Q: What does r²SCAN give for YRh4Sn6 (space group I-42m)?
A: The electronic DOS at the Fermi energy is 0.45 per eV per atom.

Q: What does r²SCAN give for SrPd4CuSn2 (space group R-3m)?
A: The electronic DOS at the Fermi energy is 0.46 per eV per atom.

Task: estimate the r²SCAN result for Ni2Au2In (space group Imma).
Answer: electronic DOS at the Fermi energy 0.48 per eV per atom

Task: estimate the r²SCAN result for Ni2RuRh (space group I-4m2).
Answer: electronic DOS at the Fermi energy 0.96 per eV per atom

Q: What does r²SCAN give for Ba2PdAl4Si3 (space group P-4m2)?
A: The electronic DOS at the Fermi energy is 0.27 per eV per atom.

Task: estimate the r2SCAN+rVV10 result for La6PtAs2Se3 (space group C2/m).
Answer: electronic DOS at the Fermi energy 0.55 per eV per atom

Q: What does r²SCAN give for Rh2Ir7Pt (space group P-1)?
A: The electronic DOS at the Fermi energy is 1.03 per eV per atom.

Q: What does r2SCAN+U give for BaYCoMnO5 (space group Cm)?
A: The electronic DOS at the Fermi energy is 0.11 per eV per atom.

Task: estimate the r²SCAN result for BaRuIrGe2 (space group I-4m2).
Answer: electronic DOS at the Fermi energy 0.37 per eV per atom

Q: What does r2SCAN+rVV10 give for NaZr2AsTe2 (space group R-3m)?
A: The electronic DOS at the Fermi energy is 0.30 per eV per atom.

Task: estimate the r²SCAN result for Ti2Pd9Ge (space group P4/mmm).
Answer: electronic DOS at the Fermi energy 0.17 per eV per atom

Q: What does r²SCAN give for CaLaAg (space group P-62m)?
A: The electronic DOS at the Fermi energy is 1.02 per eV per atom.

Q: What does r²SCAN give for LaCo3Si2 (space group Imma)?
A: The electronic DOS at the Fermi energy is 0.24 per eV per atom.

Task: estimate the r²SCAN result for Ca5Pt2Sn5 (space group C2/m).
Answer: electronic DOS at the Fermi energy 0.52 per eV per atom

Task: estimate the r²SCAN result for Ni5Ir (space group C2/m).
Answer: electronic DOS at the Fermi energy 1.11 per eV per atom

Q: What does r²SCAN give for NbNi (space group R-3m)?
A: The electronic DOS at the Fermi energy is 0.88 per eV per atom.